Calculated properties

DFT-r2SCAN predicts that an extra Mg atom in amorphous TaC (relaxed from the largest voids, mean over sites) (remark: this method missed its lab check; a learned potential made the glass; an estimate, as the glass settled further at some sites; the glass settled further at some sites; other atoms move most in some hops; single hops understate the barrier to diffusion) has a solution energy at the easiest hop's saddle (against bulk Mg) of 1.43 eV.
RPBE on r2SCAN geometries gives an Cu atom dissolved interstitially in amorphous TiN (largest interstitial voids as initial sites, relaxed, arithmetic mean over sites) (remark: the same calculation in r2SCAN missed its lab check; a learned potential made the glass; an estimate, as the glass settled further at some sites; single hops understate the barrier to diffusion) a solution energy at the easiest hop's saddle (against bulk Cu) of 2.45 eV.
RPBE on r2SCAN geometries gives an W atom dissolved interstitially in amorphous Ti37Al27C36 (largest interstitial voids as initial sites, relaxed, arithmetic mean over sites) (remark: the same calculation in r2SCAN missed its lab check; a learned potential made the glass; an estimate, as the glass settled further at some sites; other atoms move most in some hops; single hops understate the barrier to diffusion) a solution energy at the easiest hop's saddle (against bulk W) of 2.22 eV.
RPBE on r2SCAN geometries gives an extra Ge atom in amorphous Ti37Al27C36 (relaxed from the largest voids, mean over sites) (remark: the same calculation in r2SCAN missed its lab check; a learned potential made the glass; other atoms move most in some hops; an estimate, as the glass settled further at some sites; single hops understate the barrier to diffusion) a solution energy at the easiest hop's saddle (against bulk Ge) of 1.47 eV.
PBEsol on r2SCAN geometries predicts that an Mg atom dissolved interstitially in amorphous Ru72B28 (largest interstitial voids as initial sites, relaxed, arithmetic mean over sites) (remark: not checked against measurements; a learned potential made the glass; other atoms move most in some hops) has a solution energy at the easiest hop's saddle (against bulk Mg) of 3.01 eV.
RPBE on r2SCAN geometries gives an extra K atom in amorphous Ru70Ta30 (relaxed from the largest voids, mean over sites) (remark: not checked against measurements; a learned potential made the glass; other atoms move most in some hops) a solution energy at the easiest hop's saddle (against bulk K) of 6.96 eV.
RPBE on r2SCAN geometries gives an extra Sn atom in amorphous Ta50Si20N30 (relaxed from the largest voids, mean over sites) (remark: the same calculation in r2SCAN missed its lab check; a learned potential made the glass; an estimate, as the glass settled further at some sites; single hops understate the barrier to diffusion) a solution energy at the easiest hop's saddle (against bulk Sn) of 3.56 eV.
RPBE on r2SCAN geometries predicts that an Rh atom dissolved interstitially in amorphous Ru46W28N26 (largest interstitial voids as initial sites, relaxed, arithmetic mean over sites) (remark: the same calculation in r2SCAN missed its lab check; a learned potential made the glass; the glass settled further at some sites; an estimate, as the glass settled further at some sites; single hops understate the barrier to diffusion) has a solution energy at the easiest hop's saddle (against bulk Rh) of 1.86 eV.
RPBE on r2SCAN geometries predicts that an Y atom dissolved interstitially in amorphous W2N (largest interstitial voids as initial sites, relaxed, arithmetic mean over sites) (remark: the same calculation in r2SCAN missed its lab check; a learned potential made the glass; a lower path may be missing; an estimate, as the glass settled further at some sites; single hops understate the barrier to diffusion) has a solution energy at the easiest hop's saddle (against bulk Y) of 1.02 eV.
RPBE on r2SCAN geometries gives an Li atom dissolved interstitially in amorphous Ni60Nb40 (largest interstitial voids as initial sites, relaxed, arithmetic mean over sites) (remark: not checked against measurements; a learned potential made the glass; some hops don't start from their lowest state) a solution energy at the easiest hop's saddle (against bulk Li) of 1.82 eV.
DFT-r2SCAN gives an extra Pt atom in amorphous Ta50C25N25 (relaxed from the largest voids, mean over sites) (remark: this method missed its lab check; a learned potential made the glass; other atoms move most in some hops; the glass settled further at some sites; an estimate, as the glass settled further at some sites; single hops understate the barrier to diffusion) a solution energy at the easiest hop's saddle (against bulk Pt) of 2.01 eV.
RPBE on r2SCAN geometries predicts that an Bi atom dissolved interstitially in amorphous Ti37Al27C36 (largest interstitial voids as initial sites, relaxed, arithmetic mean over sites) (remark: the same calculation in r2SCAN missed its lab check; a learned potential made the glass; other atoms move most in some hops; an estimate, as the glass settled further at some sites; single hops understate the barrier to diffusion) has a solution energy at the easiest hop's saddle (against bulk Bi) of 3.26 eV.
PBEsol on r2SCAN geometries gives an Bi atom dissolved interstitially in amorphous Ru50Ta50 (largest interstitial voids as initial sites, relaxed, arithmetic mean over sites) (remark: not checked against measurements; a learned potential made the glass; some hops don't start from their lowest state) a solution energy at the easiest hop's saddle (against bulk Bi) of 3.25 eV.
RPBE on r2SCAN geometries gives an extra Hf atom in amorphous Zr41Si11N48 (relaxed from the largest voids, mean over sites) (remark: the same calculation in r2SCAN missed its lab check; a learned potential made the glass; an estimate, as the glass settled further at some sites; single hops understate the barrier to diffusion) a solution energy at the easiest hop's saddle (against bulk Hf) of 0.93 eV.
RPBE on r2SCAN geometries gives an extra Ti atom in amorphous NbN (relaxed from the largest voids, mean over sites) (remark: the same calculation in r2SCAN missed its lab check; a learned potential made the glass; some hops end in hardly any well; an estimate, as the glass settled further at some sites; the glass settled further at some sites; single hops understate the barrier to diffusion) a solution energy at the easiest hop's saddle (against bulk Ti) of 0.22 eV.
PBEsol on r2SCAN geometries gives an extra La atom in amorphous Pd80Si20 (relaxed from the largest voids, mean over sites) (remark: not checked against measurements; a learned potential made the glass; other atoms move most in some hops) a solution energy at the easiest hop's saddle (against bulk La) of -0.73 eV.